{"formula": "Nb3Mo2Si3C", "sg": "#193", "case": "(11-22)-oriented surface", "xc": "r²SCAN", "specific surface energy [J/m^2]": 2.32}
{"formula": "LuHfN2", "sg": "#141", "xc": "r²SCAN", "calculated density [g/cc]": 12.92, "E_compound − E_competing phases [meV atom⁻¹]": 25, "atomization energy per atom [eV/atom]": 7.07, "electronic density of states at the Fermi level N(EF) [per eV per atom]": 0.22}
{"formula": "Li3Ga2Nb4O8", "sg": "P-3m1", "xc": "r²SCAN", "calculated density [g/cc]": 5.99, "atomization energy per atom [eV/atom]": 5.77, "electronic density of states at the Fermi level N(EF) [per eV per atom]": 0.043}
{"formula": "TlBa6TiRu4O18", "sg": "#164", "xc": "r2SCAN+rVV10", "remark": "the magnetic order is undecided", "total magnetic moment per atom [μB per atom]": 0.00}
{"formula": "MgHfZr2N4", "sg": "P42/mmc", "xc": "r²SCAN", "average volume per atom [Å^3/atom]": 11.6}
{"formula": "Fe2O3", "sg": "#36", "case": "(101)-oriented surface", "xc": "r²SCAN", "remark": "may be polar", "specific surface energy [J/m^2]": 0.98, "measured": "Fe2O3 (R-3c): mean surface energy = 1.357 J/m²"}
{"formula": "orthorhombic AgAlO2", "xc": "HSE", "calculated minimum vertical gap between the valence and conduction bands [eV]": 2.64}
{"formula": "ordered In0.75Al0.25As", "sg": "#215", "case": "(331)-oriented surface", "xc": "r2SCAN+rVV10", "remark": "may be polar", "specific surface energy [J/m^2]": 0.94}
{"formula": "Ca2PaN3", "sg": "#63", "case": "(111)-oriented surface", "xc": "r²SCAN", "specific surface energy [J/m^2]": 0.68}
{"formula": "beta-SnWO4", "xc": "r2SCAN+U+rVV10", "total magnetic moment per atom [μB per atom]": 0.00}
{"formula": "BaSrTi2O6", "sg": "#107", "xc": "r²SCAN", "calculated density [g/cc]": 5.55, "E_compound − E_competing phases [meV atom⁻¹]": 10, "atomization energy per atom [eV/atom]": 6.45}
{"formula": "Li2Mg3F8", "sg": "#96", "xc": "r2SCAN+rVV10", "E_form [eV/atom]": -3.54}